{"formula": "NH3 adsorbed on bare TiN(111), ending in Ti", "case": "coverage 1.08 per nm², intact", "xc": "RPBE", "remark": "the same calculation in r2SCAN+rVV10 missed its lab check; the slab's magnetism is unchecked", "adsorption energy, defined as E(adsorbate/surface) − E(surface) − E(free adsorbate) [eV]": -0.74}
{"formula": "*Ir(CH2CHCH2) → *Ir(CH2CHCH) + *H over Ir(111)", "xc": "harmonic transition-state theory on RPBE//rev-vdW-DF2", "log10 k_fwd (s⁻¹) at 200 °C": 0.8, "log10 k_fwd (s⁻¹) at 300 °C": 2.8, "log10 k_fwd (s⁻¹) at 400 °C": 4.2, "300 °C reverse rate constant per site at unit coverages, log10(k/s⁻¹)": 7.6}
{"formula": "argon–indium neutral-atom pair in isolation", "case": "lowest-lying state found, measured from the free-atom dissociation limit", "xc": "scalar-relativistic ωB97M-V", "remark": "not checked against measurements", "V(r = 2 Å) [eV]": 3.891, "V(r = 2.2 Å) [eV]": 1.981, "V(r = 2.4 Å) [eV]": 1.005, "V(r = 2.6 Å) [eV]": 0.496, "V(r = 2.8 Å) [eV]": 0.229, "V(r = 3 Å) [eV]": 0.091}
{"formula": "Mo(CO)2(PF3)⁺ → Mo(CO)(PF3)⁺ + CO (gas phase)", "xc": "ωB97M-V//ωB97X-D3(BJ)", "remark": "not checked against measurements; far from the other functionals; a ground state's spin is unsure", "ΔE of dissociation at 0 K [eV]": 1.34}